| Compound | Space group | System | Method | Result |
|---|---|---|---|---|
| tetragonal KPt2Te2 | I4/mmm | - | DFT-PBE | formation enthalpy -0.33 eV/atom |
| hexagonal K2ScTe2F | P63/mmc | - | r²SCAN+rVV10 | calculated energy band gap 0.95 eV |
| hexagonal CuTa3Se6 | P-62m | - | DFT (r2SCAN) | mass per unit volume 7.46 g/cc; energy relative to competing phases 78 meV per atom; crystal binding energy relative to isolated atoms 5.06 eV/atom; Fermi-level density of states 0.45 per eV per atom |
| Sr2BeCrN4 | Cmc21 | - | DFT-PBEsol | volume per atom 13.1 Å3/atom |
| monoclinic GdC4 | P21/c | - | DFT (r2SCAN) | formation enthalpy -0.16 eV/atom |
| orthorhombic Mg3CdS4 | Cmmm | - | evGW0 | calculated energy band gap 3.11 eV |
| Y2CuFeO6 | P21/c | - | r²SCAN+U | largest site-resolved magnetic moment 3.80 μ_B; magnetization 0.32 T; energy of the lowest non-ferromagnetic order relative to the ferromagnetic state 43 meV per magnetic atom |
| tetragonal TiFeNi2 | P4/mmm | u: 6.1, kelvin: 600 | PBEsol+DMFT at 600 K with U = 6.1 eV | minimum of the magnetic-ion character at the VBM and at the CBM (DMFT, 0 if gapless or if the gap is set by a wide band) 0.0 % |